DFT results

LaTaN$_2$S (P4mm) / PET-OMat-S (machine-learned potential) (remark: without LO-TO splitting) / maximum zone-center phonon frequency (no LO-TO splitting) 575 cm⁻¹
NaAg$_2$InCl$_6$ (R3), -1.5% (0001) biaxial strain / PBEsol (remark: without LO-TO splitting) / maximum zone-center phonon frequency (no LO-TO splitting) 266 cm⁻¹
TaNbMo$_6$ (P4/mmm) / PET-MAD-S 1.6 (machine-learned potential) (remark: without LO-TO splitting) / maximum zone-center phonon frequency (no LO-TO splitting) 231 cm⁻¹
Zr$_2$Co$_2$Ni (Immm) / r²SCAN (remark: without LO-TO splitting) / maximum zone-center phonon frequency (no LO-TO splitting) 266 cm⁻¹
Ta$_5$Fe (P4/mmm) / r²SCAN (remark: without LO-TO splitting) / maximum zone-center phonon frequency (no LO-TO splitting) 230 cm⁻¹
Nb$_2$CuAl (I4/mmm) / PBEsol (remark: without LO-TO splitting) / maximum zone-center phonon frequency (no LO-TO splitting) 365 cm⁻¹
PdAu$_2$Sn$_4$ (R$\bar{3}$m) / PET-MAD-S 1.6 (machine-learned potential) (remark: without LO-TO splitting) / maximum zone-center phonon frequency (no LO-TO splitting) 176 cm⁻¹
Cs$_3$LaY$_2$S$_6$ (Cm) / r²SCAN (remark: without LO-TO splitting) / maximum zone-center phonon frequency (no LO-TO splitting) 263 cm⁻¹
SrRhF$_6$ (R$\bar{3}$) / HSE06 (remark: doubtful: it relaxed to a cell whose proportions differ from the given one's by over 8%; without LO-TO splitting) / maximum zone-center phonon frequency (no LO-TO splitting) 633 cm⁻¹
Hf$_6$Ag$_5$Au (Cmm2) / PBEsol (remark: without LO-TO splitting) / maximum zone-center phonon frequency (no LO-TO splitting) 166 cm⁻¹
TiIrCu (Cmcm) / r²SCAN (remark: without LO-TO splitting) / maximum zone-center phonon frequency (no LO-TO splitting) 293 cm⁻¹
Zr$_3$NbGa$_2$C$_2$ (P3m1) / PBEsol (remark: without LO-TO splitting) / maximum zone-center phonon frequency (no LO-TO splitting) 601 cm⁻¹
RhNi$_2$Al$_3$ (P$\bar{3}$m1) / HSE03 (remark: without LO-TO splitting) / maximum zone-center phonon frequency (no LO-TO splitting) 346 cm⁻¹
LiScSn2O6 (R3) / PBEsol (remark: without LO-TO splitting) / maximum zone-center phonon frequency (no LO-TO splitting) 671 cm⁻¹
Pb$_3$HgSe$_3$Te (R3m) / r²SCAN (remark: without LO-TO splitting) / maximum zone-center phonon frequency (no LO-TO splitting) 141 cm⁻¹
Ir$_2$PdLi$_3$ (Cmmm) / r²SCAN (remark: without LO-TO splitting) / maximum zone-center phonon frequency (no LO-TO splitting) 527 cm⁻¹
hexagonal zirconium monoxide, -0.8% uniaxial deformation along [1$\bar{1}$00] / r²SCAN (remark: without LO-TO splitting) / maximum zone-center phonon frequency (no LO-TO splitting) 535 cm⁻¹
Cd$_2$Zn$_2$Se$_3$Te (Pm), strained +6.75% in shear between [001] and [010] / r²SCAN (remark: without LO-TO splitting) / maximum zone-center phonon frequency (no LO-TO splitting) 207 cm⁻¹
Nb$_2$PtSi$_2$ (Immm) / HISS (remark: without LO-TO splitting) / maximum zone-center phonon frequency (no LO-TO splitting) 530 cm⁻¹
Cd$_3$Zn$_4$Se$_7$ (R3) / Stillinger-Weber (force field) (remark: without LO-TO splitting) / maximum zone-center phonon frequency (no LO-TO splitting) 322 cm⁻¹
Mg$_2$SeTe (P3m1) / PBEsol (remark: without LO-TO splitting) / maximum zone-center phonon frequency (no LO-TO splitting) 291 cm⁻¹
Na$_3$PSe$_4$ (sodium tetraselenophosphate) (Pmn2$_1$) / r²SCAN (remark: without LO-TO splitting) / maximum zone-center phonon frequency (no LO-TO splitting) 443 cm⁻¹
In$_5$P$_2$As$_3$ (Cm), under 6 GPa / GFN1-xTB (tight binding) (remark: without LO-TO splitting) / maximum zone-center phonon frequency (no LO-TO splitting) 387 cm⁻¹
ZrRhCo4 (F-43m) / r²SCAN (remark: without LO-TO splitting) / maximum zone-center phonon frequency (no LO-TO splitting) 290 cm⁻¹